Simulation summary

[BLYP] rhombohedral Co-Au-Ag-In compound CoAu2AgIn2 (R3m, #160), keeping the PdAu2AgIn2 lattice: mean density of states in a window of roughly ±0.2 eV centred on E_F = 0.806 states/eV per atom, near-E_F spin polarization = -55.14 %, maximum site-projected spin moment = 1.722 μ_B
[optPBE-vdW] cubic Hf-Pt compound Hf3Pt (Pm-3n, #223): mean density of states in a window of roughly ±0.2 eV centred on E_F = 1.158 states/eV per atom
[LDA] trigonal Pd-In compound Pd3In2 (P-3m1, #164): mean density of states in a window of roughly ±0.2 eV centred on E_F = 0.488 states/eV per atom
[BEEF-vdW] tetragonal Cd2GeO4 (cadmium orthogermanate) (I4/mmm, #139), keeping the Pb2GeO4 lattice: mean density of states in a window of roughly ±0.2 eV centred on E_F = 0.235 states/eV per atom
[r2SCAN] Rh2Pd3 (R-3m), -0.8% uniaxial strain along [1-100]: mean density of states in a window of roughly ±0.2 eV centred on E_F = 1.680 states/eV per atom, energy relative to the unstrained structure = 0.724 meV atom⁻¹, stress along the uniaxial loading direction (positive for tension) = -1.798 GPa
[rVV10] rhombohedral AgGaSeTe (R3m, #160): mean density of states in a window of roughly ±0.2 eV centred on E_F = 0.734 states/eV per atom
[PBEsol] KMnBr6 (R-3): mean density of states in a window of roughly ±0.2 eV centred on E_F = 0.903 states/eV per atom, near-E_F spin polarization = -0.76 %, maximum site-projected spin moment = 2.897 μ_B
[TM] rhombohedral PtW2Te3Se3 (R3, #146): mean density of states in a window of roughly ±0.2 eV centred on E_F = 0.715 states/eV per atom
[SCAN] trigonal barium lead gold arsenide (BaPbAu2As2) (P-3m1, #164): mean density of states in a window of roughly ±0.2 eV centred on E_F = 0.159 states/eV per atom
[r2SCAN] HfTi2W2N5 (R3m): mean density of states in a window of roughly ±0.2 eV centred on E_F = 0.467 states/eV per atom
[PBEsol] tetragonal Fe-Pt-Ni compound Fe4Pt4Ni (I4/mmm, #139): mean density of states in a window of roughly ±0.2 eV centred on E_F = 1.051 states/eV per atom, near-E_F spin polarization = -51.79 %, maximum site-projected spin moment = 2.865 μ_B
[vdW-DF] SnPt2S2Se4 (P3m1), +1.2% uniaxial strain along [1-100]: mean density of states in a window of roughly ±0.2 eV centred on E_F = 0.111 states/eV per atom
[PBEsol] L11 PtCu (R-3m), -0.5% uniaxial strain along [11-20]: mean density of states in a window of roughly ±0.2 eV centred on E_F = 0.426 states/eV per atom, average electron speed at the Fermi level = 7.428 10⁵ m/s, energy relative to the unstrained structure = 0.291 meV atom⁻¹, stress along the uniaxial loading direction (positive for tension) = -1.401 GPa
[r2SCAN] Ir7Pt (Fmm2), +3% uniaxial strain along [001], other dimensions held: mean density of states in a window of roughly ±0.2 eV centred on E_F = 1.342 states/eV per atom, energy relative to the unstrained structure = 22.41 meV atom⁻¹, stress along the uniaxial loading direction (positive for tension) = 15.61 GPa
[HSE06] rhombohedral niobium tungsten selenide (Nb3WSe6) (R3, #146) (remark: doubtful: the average over energy may be far from the value at the Fermi level itself, and can even change the other way): mean density of states in a window of roughly ±0.2 eV centred on E_F = 0.506 states/eV per atom
[AM05] tetragonal Ti-Nb-Ru compound Ti2Nb3Ru5 (P4/mmm, #123), under +4.5% shear between [001] and [110]: mean density of states in a window of roughly ±0.2 eV centred on E_F = 0.923 states/eV per atom
[PBEsol] cubic manganese germanide (Mn3Ge) (Pm-3m, #221), uud state (remark: doubtful): mean density of states in a window of roughly ±0.2 eV centred on E_F = 0.877 states/eV per atom, E − E(FM start) = -19.24 meV per Mn atom
[r²SCAN+SOC] Cu5Zn2Al (I4/mmm): mean density of states in a window of roughly ±0.2 eV centred on E_F = 0.260 states/eV per atom
[HSE12s] AsSe2 (R-3m): mean density of states in a window of roughly ±0.2 eV centred on E_F = 0.469 states/eV per atom
[LDA] Ti2NbHfSi4 (Pmmm), on the lattice of Ti2NbVSi4: mean density of states in a window of roughly ±0.2 eV centred on E_F = 0.491 states/eV per atom
[TASK] L10 VRh, +2% [100] uniaxial strain, lateral dimensions fixed: mean density of states in a window of roughly ±0.2 eV centred on E_F = 1.043 states/eV per atom, average electron speed at the Fermi level = 4.524 10⁵ m/s
[LDA] Pd7Pb (Fm-3m), at 2 GPa: mean density of states in a window of roughly ±0.2 eV centred on E_F = 1.302 states/eV per atom
[LDA] orthorhombic Ti-Ta compound TiTa (Pmmn, #59): mean density of states in a window of roughly ±0.2 eV centred on E_F = 1.430 states/eV per atom
[vdW-DF] orthorhombic Ba-Cu-Bi compound BaCu2Bi4 (Cmmm, #65): mean density of states in a window of roughly ±0.2 eV centred on E_F = 0.483 states/eV per atom